Calculated properties

crystal  symmetry  system  theory  remark  result
dried amorphous SiO2 surface with strained, exposed Si and a free OH density of 1.4 nm⁻²  -  N atom (in C2H6N; bonded to 2 C, and to Si of the surface) of reacted Ta(NMe2)5 (split into C8H24N4Ta (on O) and C2H6N (on Si)), at a coverage of 0.69/nm²  r2SCAN on r2SCAN+rVV10 geometries  one small patch, and a learned potential made the glass; the surface is metastable, as it has a lower form; other products may be lower  Bader atomic charge q(N) in the electronic ground state -1.59 e; atoms-in-molecules (AIM) charge on N with the core vacancy present and its charge counted -1.34 e; Bader electron gain ΔN of the adsorbate in response to core ionization (overestimates the transferred charge) 0.16
β-Si3N4(0001) with 6.0 OH and 6.0 NH per nm²  -  surface N atom (bonded to 3 Si; 1.2 Å below the surface's top heavy atom; one of 3 alike)  r2SCAN on r2SCAN+rVV10 geometries  the surface is metastable, as it has a lower form  Bader atomic charge q(N) in the electronic ground state -2.30 e; atoms-in-molecules (AIM) charge on N with the core vacancy present and its charge counted -1.70 e
wurtzite GaN  P63mc  interstitial N next to interstitial N, charge 0, atom: N with 2 N at 1.24 to 1.36 Å and 1 Ga at 1.89 Å, part of the defect  DFT (r2SCAN)  -  ground-state q_Bader(N) -0.38 e; Bader charge difference Δq of N (defective minus pristine crystal) 1.23 e
w-AlN  -  In_{Al} defect, charge 0, atom: N with 3 Al at 1.86 to 1.88 Å and 1 In at 2.09 Å, 2.1 Å from the defect  DFT (r2SCAN)  -  ground-state q_Bader(N) -2.18 e; Bader charge difference Δq of N (defective minus pristine crystal) 0.22 e